Simulation summary

r2SCAN gives R-Nb$_{2}$O$_{5}$ (C2/m) (+2% strain along [010], no Poisson relaxation) a mean NN distance of 1.865 Å, a shortest Nb–neighbor distance in the first coordination shell of 1.775 Å and a maximum first-shell bond length around niobium of 2.206 Å.

r2SCAN gives β-Ga2O3 (C2/m) (+2.4% biaxial strain in the (100) plane, other dimensions held) a mean NN distance of 1.885 Å, a shortest O–neighbor distance in the first coordination shell of 1.858 Å and a maximum first-shell bond length around oxygen of 2.138 Å.

r2SCAN predicts that hexagonal Ni$_{3}$N (+2.4% biaxial strain parallel to (10$\bar{1}$0), zero out-of-plane strain) has a mean NN distance of 1.881 Å, a shortest Ni–neighbor distance in the first coordination shell of 1.881 Å and a maximum first-shell bond length around nickel of 1.893 Å.

r2SCAN predicts that the zirconium molybdenum oxide ZrMo$_{2}$O$_{8}$ (Pmn2$_{1}$) (+2% strain along [010], no Poisson relaxation) has a mean NN distance of 1.783 Å, a shortest Zr–neighbor distance in the first coordination shell of 2.056 Å and a maximum first-shell bond length around zirconium of 2.115 Å.

r2SCAN predicts that BeCuAgGeS$_{4}$ (I$\bar{4}$) (lattice parameters set to BeCuAgGeSe$_{4}$ values) has a mean NN distance of 2.360 Å and a S-site bond length averaged over the 4 nearest neighbours of 2.426 Å.

HSE06+D3 gives Sb$_{2}$Se$_{2}$Te (R$\bar{3}$m) ([11$\bar{2}$0], [0001] shear strain component = +3%) a mean NN distance of 2.847 Å, a shortest Se–neighbor distance in the first coordination shell of 2.780 Å and a maximum first-shell bond length around selenium of 2.791 Å.

r2SCAN gives γ-TiCu (P4/nmm) (+3% biaxial strain in the (110) plane, other dimensions held) a mean NN distance of 2.601 Å, a shortest Cu–neighbor distance in the first coordination shell of 2.554 Å and a maximum first-shell bond length around copper of 2.793 Å.

r2SCAN predicts that the titanium osmium telluride TiOsTe (F$\bar{4}$3m) (lattice parameters set to TiFeTe values) has a mean NN distance of 2.531 Å and an Os-site bond length averaged over the 8 nearest neighbours of 2.531 Å.